DFT results

crystal, space group, system, theory, remark, calculated energy band gap [eV], measured
Fe₂Al, #139, -, r2SCAN+rVV10, -, 0.00, -
CaAuAs, #186, "(112̄0) surface, 11.0 Å film", LDA, -, 0.47, -
MgCdHg₃Te₅, #44, "(010) surface, 6.9 Å film", HSE06, -, 1.55, -
Ti₆Ir₅, #65, "(010) surface, 6.3 Å film", HSE06, -, 0.00, -
CoPt₄Cu₅, #2, "(001) surface, 11.3 Å film", PBEsol, -, 0.00, -
Cd4HgS2Se3, R3m, -, PBEsol, doubtful: the gap is so narrow that the bands may be crossed or inverted, 0.03, -
ordered Ta₃Te₀.₅S₁.₅, #38, -, rev-vdW-DF2, -, 0.00, -
MgHf₂C, #166, "(112̄0) surface, 8.1 Å film", r2SCAN+SOC, -, 0.00, -
L12 NbRh₃, -, -, mBEEF, -, 0.00, -
potarite (PdHg), -, -, rSCAN, -, 0.00, -
Be₂MgZn₅S₈, #38, -, SOGGA11, -, 2.61, -
NaLiReI6, P312, -, PBEsol, not the ground state, 0.52, -
Ba₂IrO₆, #225, "(111) surface, 14.0 Å film", HSE06, -, 0.00, -
ZrTiWTe6, P312, -, LDA, -, 0.00, -
Zr₄Pd₂Bi₃Sb₃, #42, -, N12, -, 0.00, -
RhSbSe4, C2/m, -, HSE06+D3, -, 0.86, -
SnPb₃Se₄, #12, -, HSE06, -, 0.34, -
gallium arsenide, #136, "(100) surface, 6.9 Å film", HSEsol, -, 1.47, "bulk GaAs (sphalerite, F-43m): band gap 1.43 eV (at Γ)"
NiCu, #12, -, r2SCAN, -, 0.00, -
TlAlPo₂, #140, "(100) surface, 8.6 Å film", HSE06, -, 1.08, -
BaSeS, #63, "free-standing 2D crystal, 2 layers", HLE17, -, 1.84, -
FeCo₂Pt, #119, "(100) surface, 5.4 Å film", HISS, -, 0.00, -
BaRhCu2, R3m, "(11-20) surface, 8.6 Å film", LDA, -, 0.00, -
Au₂GaSb, #122, "(110) surface, 11.2 Å film", r2SCAN, -, 0.00, -